| compound | case | functional | remark | barrier height from the adsorbed reactant to the transition state [eV] |
|---|---|---|---|---|
| MoO(OH)* → MoO₂* + H* on Mo(321) | - | r2SCAN+rVV10//rev-vdW-DF2 | the same calculation in rev-vdW-DF2 missed its lab check | 0.42 |
| reaction RuO(tmm)* → Ru(tmm)* + O* on Ru(10-15) | tmm: trimethylenemethane | rev-vdW-DF2 | this method missed its lab check | 0.78 |